Computed values

fluorinated monoclinic ZrO₂(1̄11) surface at a F coverage of 18.0 nm⁻², reaction Zr(Me2amd)* + 3 F* → Zr vacancy + ZrF3(Me2amd)(g) (Me2amd = N,N'-dimethylacetamidinate) at a top Zr atom (originally bonded to already come out onto the surface, 6.4 Å from its site, and has 6 F), restructured surface, 1.33 nm² supercell by rev-vdW-DF2//r2SCAN+rVV10 (remark: not checked against measurements; includes a rearrangement of the surface; the surface has many rebuilt forms, and lower ones may exist; the surface is metastable, as it has a lower form) => energy change on desorption of the etch product 2.39 eV
(101̄4)-oriented MgCl₂ surface, reaction Mg(N2H4)* + 2 Cl* → Mg vacancy + MgCl2(N2H4)(g) at a top Mg atom (originally bonded to 5 Cl), surface unit cell of 1.56 nm² by ωB97M-V//r2SCAN+rVV10 (remark: not checked against measurements) => energy change on desorption of the etch product 3.23 eV
fluorinated (111)-oriented slab of bixbyite Y₂O₃ with 3.1 × 10¹⁴ fluorine atoms per cm², reaction Y(hfac)2* + F* → Y vacancy + YF(hfac)2(g) at a top Y atom (originally bonded to 3 O and 3 F), surface unit cell of 1.94 nm² by RPBE//r2SCAN+rVV10 (remark: not checked against measurements; a state may be metastable) => energy change on desorption of the etch product 2.83 eV
amorphous AlOF, reaction Al(OCH3)* + 2 F* → Al vacancy + AlF2(OCH3)(g) at a top Al atom (originally bonded to 4 F and 2 O), in a rebuilt form of the surface, 1.39 nm² cell by RPBE//r2SCAN+rVV10 (remark: not checked against measurements; one site of one small amorphous model) => energy change on desorption of the etch product 3.23 eV
fluorinated (111)-oriented slab of bixbyite In₂O₃ with 3.4 × 10¹⁴ fluorine atoms per cm², reaction InBr* + 2 F* → In vacancy + InF2Br(g) at a top In atom (originally bonded to 3 O and 3 F), surface unit cell of 1.78 nm² by rev-vdW-DF2//r2SCAN+rVV10 (remark: not checked against measurements) => energy change on desorption of the etch product 5.22 eV
fluorinated β-Ga2O3(010), with 11.6 F per nm², reaction Ga(CH3COO)3* → Ga vacancy + Ga(CH3COO)3(g) at a top Ga atom (originally bonded to 3 F and 2 O), 1.37 nm² cell by rev-vdW-DF2//r2SCAN+rVV10 (remark: not checked against measurements; a state may be metastable; the surface is metastable, as it has a lower form) => energy change on desorption of the etch product 4.52 eV
(101̄4)-oriented NiCl₂ surface, reaction Ni(NH3)2* + 2 Cl* → Ni vacancy + NiCl2(NH3)2(g) at a top Ni atom (originally bonded to 5 Cl), surface unit cell of 1.44 nm² by r2SCAN+rVV10 (remark: not checked against measurements; another spin state is close in energy) => energy change on desorption of the etch product 2.98 eV
amorphous HfOF2, reaction HfCl3* + F* → Hf vacancy + HfFCl3(g) at a top Hf atom (originally bonded to 6 F), 1.39 nm² cell by HSE06-D3(BJ)//r2SCAN+rVV10 (remark: not checked against measurements; one site of one small amorphous model) => energy change on desorption of the etch product 2.53 eV
(011̄2)-oriented InF₃ surface, reaction In(acac)2* + F* → In vacancy + InF(acac)2(g) at a top In atom (originally bonded to 6 F), surface unit cell of 1.17 nm² by ωB97M-V//r2SCAN+rVV10 (remark: not checked against measurements; a state may be metastable; crowded by its periodic images) => energy change on desorption of the etch product 3.96 eV
(100)-oriented HfF₄ surface, reaction Hf(Me2amd)3* + F* → Hf vacancy + HfF(Me2amd)3(g) (Me2amd = N,N'-dimethylacetamidinate) at a top Hf atom (originally bonded to 6 F), surface unit cell of 1.52 nm² by HSE06-D3(BJ)//r2SCAN+rVV10 (remark: not checked against measurements; a state may be metastable) => energy change on desorption of the etch product 3.75 eV
δ-ZnCl₂ (100) slab, reaction Zn(OCH3)* + Cl* → Zn vacancy + ZnCl(OCH3)(g) at a top Zn atom (originally bonded to 4 Cl), surface unit cell of 1.82 nm² by HSE06-D3(BJ)//r2SCAN+rVV10 (remark: not checked against measurements) => energy change on desorption of the etch product 3.04 eV
LaF3(0001), reaction LaBr* + 2 F* → La vacancy + LaF2Br(g) at a top La atom (originally bonded to 9 F), 1.33 nm² cell by rev-vdW-DF2//r2SCAN+rVV10 (remark: not checked against measurements) => energy change on desorption of the etch product 5.48 eV
bare amorphous Al2O3, reaction AlCl3(PMe3)2* + 3 H* (on O) → Al vacancy holding 3 H + AlCl3(PMe3)2(g) at a top Al atom (originally bonded to 3 O), 1.11 nm² cell by RPBE//r2SCAN+rVV10 (remark: not checked against measurements; a state may be metastable; one patch of a glass that a learned potential made) => energy change on desorption of the etch product -0.42 eV
fluorinated monoclinic HfO₂(1̄11) surface at a F coverage of 18.3 nm⁻², reaction Hf(acac)2* + 2 F* → Hf vacancy + HfF2(acac)2(g) at a top Hf atom (originally bonded to already come out onto the surface, 6.3 Å from its site, and has 6 F), restructured surface, 1.31 nm² supercell by r2SCAN+rVV10 (remark: not checked against measurements; the surface has many rebuilt forms, and lower ones may exist; the surface is metastable, as it has a lower form) => energy change on desorption of the etch product 4.11 eV
AlF₃/α-AlF₃(011̄2) with one AlF₃ unit added, reaction Al(py)2* + 3 F* → AlF3(py)2(g) (py = pyridine) at the added Al atom (originally bonded to 5 F), surface unit cell of 1.92 nm² by RPBE//r2SCAN+rVV10 (remark: not checked against measurements; a state may be metastable; crowded by its periodic images) => energy change on desorption of the etch product 0.92 eV
bare r-TiO₂(110) (r = rutile), reaction Ti(acac)4* + 4 H* (on O) → Ti vacancy holding 4 H + Ti(acac)4(g) at a top Ti atom (originally bonded to 5 O), surface unit cell of 1.15 nm² by RPBE//r2SCAN+rVV10 (remark: not checked against measurements; a state may be metastable; crowded by its periodic images; sensitive to the slab's thickness) => energy change on desorption of the etch product -1.87 eV
GaF₃(011̄2) (5-fold-coordinated site), reaction Ga(NMe2)* + 2 F* → Ga vacancy + GaF2(NMe2)(g) at a top Ga atom (originally bonded to 5 F), surface unit cell of 2.01 nm² by RPBE//r2SCAN+rVV10 (remark: not checked against measurements; a state may be metastable; a structure isn't fully relaxed; its electronic state is in doubt) => energy change on desorption of the etch product 0.78 eV
β-phase ZrF₄(1̄11), reaction Zr(TMEDA)* + 4 F* → Zr vacancy + ZrF4(TMEDA)(g) (TMEDA = tetramethylethylenediamine) at a top Zr atom (originally bonded to 6 F), surface unit cell of 1.80 nm² by HSE06-D3(BJ)//r2SCAN+rVV10 (remark: not checked against measurements) => energy change on desorption of the etch product 2.18 eV
(100)-oriented LiF surface, reaction Li(PMe3)* + F* → Li vacancy + LiF(PMe3)(g) at a top Li atom (originally bonded to 5 F), surface unit cell of 1.18 nm² by ωB97M-V//r2SCAN+rVV10 (remark: not checked against measurements) => energy change on desorption of the etch product 3.82 eV
Co(0001) with an adatom, reaction Co(acac)2* → Co(acac)2(g) at the added Co atom (originally bonded to 3 Co), 1.31 nm² cell by r2SCAN+rVV10 (remark: not checked against measurements; a state may be metastable; another spin state is close in energy; crowded by its periodic images) => energy change on desorption of the etch product 3.36 eV
β-phase PbF₂(111), reaction Pb* + 2 F* → Pb vacancy + PbF2(g) at a top Pb atom (originally bonded to 7 F), surface unit cell of 1.35 nm² by ωB97M-V//r2SCAN+rVV10 (remark: not checked against measurements; the vacancy's form may be peculiar to r2SCAN+rVV10) => energy change on desorption of the etch product 2.92 eV
(001)-oriented SnF₄ surface, reaction Sn(PMe3)* + 4 F* → Sn vacancy + SnF4(PMe3)(g) at a top Sn atom (originally bonded to 6 F), surface unit cell of 1.65 nm² by HSE06-D3(BJ)//r2SCAN+rVV10 (remark: not checked against measurements; a state may be metastable) => energy change on desorption of the etch product 4.93 eV
clean (101̄0) facet of wurtzite-structure ZnO, reaction Zn(OiPr)2* + 2 H* (on O) → Zn vacancy holding 2 H + Zn(OiPr)2(g) at a top Zn atom (originally bonded to 3 O), surface unit cell of 1.34 nm² by RPBE//r2SCAN+rVV10 (remark: not checked against measurements) => energy change on desorption of the etch product 1.22 eV
(110)-oriented MgF₂ surface, reaction Mg(hfac)2* → Mg vacancy + Mg(hfac)2(g) at a top Mg atom (originally bonded to 5 F), surface unit cell of 1.58 nm² by ωB97M-V//r2SCAN+rVV10 (remark: not checked against measurements; a state may be metastable) => energy change on desorption of the etch product 4.32 eV
ScF3(100) at its sixfold site, reaction ScCl2* + F* → Sc vacancy + ScFCl2(g) at a top Sc atom (originally bonded to 6 F), 1.62 nm² cell by HSE06-D3(BJ)//r2SCAN+rVV10 (remark: not checked against measurements; includes a rearrangement of the surface; the vacancy's form may be peculiar to r2SCAN+rVV10) => energy change on desorption of the etch product 5.09 eV
amorphous-phase HfO₂, θ(F) = 6.7 nm⁻², reaction Hf(py)2* + 4 F* → Hf vacancy + HfF4(py)2(g) (py = pyridine) at a top Hf atom (originally bonded to 5 F and 1 O), surface unit cell of 1.19 nm² by r2SCAN+rVV10 (remark: not checked against measurements; a state may be metastable; one patch of a glass that a learned potential made; the surface is metastable, as it has a lower form) => energy change on desorption of the etch product 4.55 eV
(010)-oriented YF₃ surface, reaction Y(NMe2)3* → Y vacancy + Y(NMe2)3(g) at a top Y atom (originally bonded to 8 F), surface unit cell of 1.66 nm² by RPBE//r2SCAN+rVV10 (remark: not checked against measurements; a state may be metastable) => energy change on desorption of the etch product -0.01 eV
SrF2(111), reaction Sr(CH3)2* → Sr vacancy + Sr(CH3)2(g) at a top Sr atom (originally bonded to 7 F), 1.29 nm² cell by r2SCAN+rVV10 (remark: not checked against measurements) => energy change on desorption of the etch product 6.02 eV